Computed values

| Compound | Symmetry | Theory | Calculated band gap [eV] |
|---|---|---|---|
| Cs3(P2O2F10)(PF6) | P-1 | hybrid DFT (HSE06) | 6.6 |
| AlAsO4 | No. 109 | hybrid DFT (HSE06) | 2.9 |
| GeSi5 | No. 119 | r2SCAN+rVV10 | 0.7 |
| RbLi2I3 | No. 31 | DD-r2SCANH with spin-orbit coupling | 5.9 |
| two-layer pseudowollastonite (CaSiO3) | - | hybrid DFT (HSE06) | 6.5 |
| Ti3C2Se | No. 164 | DFT (r2SCAN) | 0.0 |
| TlLuO2 | No. 166 | hybrid DFT (HSE06) | 1.9 |
| Ti4Nb3Ni | No. 123 | DFT (r2SCAN) | 0.0 |
| Be2GaF7 | No. 148 | DD-RSH-CAM with spin-orbit coupling | 15.0 |
| Li2GaGeO3N | No. 31 | hybrid DFT (HSE06) | 3.3 |
| TlBa2Sr2V3O12 | No. 11 | hybrid DFT (HSE06) | 4.4 |
| Cd5Bi2 | No. 166 | r2SCAN+D4 | 0.0 |